Calculated properties

Within HSE06 on r2SCAN geometries, an O atom (bonded to 1 Ga and 3 Zn; 2.88 Å from the defect) at interstitial H (charge -1; as H on metal; nearest metals Zn at 1.7 Å, Zn at 1.8 Å, Zn at 3.5 Å, Ga at 3.6 Å and In at 3.7 Å) in a-InGaZnO₄ (low density, 5.24 g/cc) (remark: such values missed their lab check; a learned potential made the glass; usually not the lowest form at this charge; includes a lasting rearrangement of the glass) is found to have a quadrupole coupling C_Q of ¹⁷O of 3.47 MHz.